Computed values

zinc-blende CdSe (F-43m) (+1% biaxial strain in the (110) plane) was studied in bond-order (force field), where its energy relative to the unstrained cell equals 1.531 meV/atom and its mean in-plane stress, positive in tension equals 0.859 GPa.

TlCdInI3Br3 (P1, No. 1) was studied in optB88-vdW, where its formation energy equals -0.98 eV/atom.

VGaFe2 intermetallic (P4/mmm, No. 123) (lattice parameters set to VGaRu2 values) was studied in DFT (PBEsol), where its calculated band gap equals 0.00 eV.

WNbS3Te (P3m1, No. 156) was studied in rVV10, where its elastic constant C33 equals 66.06 GPa, its elastic constant C44 equals 8.95 GPa and its Poisson's ratio (Hill average) equals 0.281.